Calculated properties

Ag8In3Sn in R3m was studied in DFT (PBEsol), where its volume per atom equals 19.5 Å³/atom.